DFT results

the reaction NH2NH* → NH2N* + H* on Ni(111) / rev-vdW-DF2 / N-H distance in the transition state (breaking bond): 1.25 Å / magnitude of the transition state's imaginary frequency (rigid slab): 777 cm-1 / net Bader charge on the adsorbate in the transition state: -0.38 e / zero-point correction to the forward barrier: -0.24 eV
the reaction N2H4* → NH2NH* + H* on Ru(0001) precovered with 1.9 (EtCp) per nm², 1.59 nm² cell / rev-vdW-DF2 / N-H distance in the transition state (breaking bond): 1.50 Å / magnitude of the transition state's imaginary frequency (rigid slab): 1195 cm-1 / net Bader charge on the adsorbate in the transition state: -0.22 e / zero-point correction to the forward barrier: -0.26 eV